Simulation summary

We ran DFT-r2SCAN on orthorhombic Ga₂Ir₂Ba in Fddd and found that its density ρ is 10.17 g/cm3, its formation energy ΔEcp relative to the most competing phases is -70 meV per atom, its E_coh is 5.04 eV atom⁻¹ and its density of states at the Fermi energy is 0.05 per eV per atom.
We ran DFT-r2SCAN on tetragonal Rh₂DyP₂ in P4/nmm and found that its density ρ is 9.02 g/cm3, its formation energy ΔEcp relative to the most competing phases is 61 meV per atom and its density of states at the Fermi energy is 0.43 per eV per atom.
When orthorhombic GaAsSe₃ in Cmc2₁ is calculated with r2SCAN+rVV10, the density ρ is 5.16 g/cm3, the formation energy ΔEcp relative to the most competing phases is 48 meV per atom and the E_coh is 3.21 eV atom⁻¹.
We ran DFT-r2SCAN on orthorhombic Mn₃BaO₆ in Pnma and found that its density ρ is 5.17 g/cm3, its formation energy ΔEcp relative to the most competing phases is 23 meV per atom and its E_coh is 5.21 eV atom⁻¹.
When cubic V₃Te in Pm3̄n is calculated with DFT-r2SCAN, the density ρ is 8.00 g/cm3, the formation energy ΔEcp relative to the most competing phases is 130 meV per atom, the E_coh is 4.26 eV atom⁻¹ and the density of states at the Fermi energy is 0.61 per eV per atom.
In the lab, ThC (Fm-3m) shows a density of 10.6 g/cm³ (cubic, 298 K) and a cohesive energy of 7.35 eV per atom (cubic, atomization energy from thermochemical data at 298 K). We ran DFT-r2SCAN on NaCl-type ThC and found that its density ρ is 10.51 g/cm3, its formation energy ΔEcp relative to the most competing phases is -2 meV per atom, its E_coh is 7.19 eV atom⁻¹ and its density of states at the Fermi energy is 0.40 per eV per atom.
When La7InAl7HfO24 in Cm is calculated with r2SCANh, the density ρ is 6.83 g/cm3 and the formation energy ΔEcp relative to the most competing phases is 128 meV per atom.
We ran DFT-r2SCAN on CuMg8Al15O32 in R-3m and found that its density ρ is 3.67 g/cm3, its formation energy ΔEcp relative to the most competing phases is 1 meV per atom and its E_coh is 6.03 eV atom⁻¹.
When PbTm2S4 in Pnma is calculated with DFT-r2SCAN, the density ρ is 6.71 g/cm3 and the formation energy ΔEcp relative to the most competing phases is -9 meV per atom.
We ran DFT-r2SCAN on hexagonal NbHf₄N₅ in P6̄m2 and found that its density ρ is 12.69 g/cm3, its formation energy ΔEcp relative to the most competing phases is 109 meV per atom, its E_coh is 7.27 eV atom⁻¹ and its density of states at the Fermi energy is 0.22 per eV per atom.
When monoclinic GeMo₇S₁₆ in Cm is calculated with r2SCAN+D4, the density ρ is 4.73 g/cm3 and the formation energy ΔEcp relative to the most competing phases is 139 meV per atom.
We ran DFT-r2SCAN on orthorhombic ordered UGe₁.₅Si₁.₅ in Pmmm and found that its density ρ is 9.18 g/cm3, its formation energy ΔEcp relative to the most competing phases is 38 meV per atom, its E_coh is 4.85 eV atom⁻¹ and its density of states at the Fermi energy is 0.60 per eV per atom.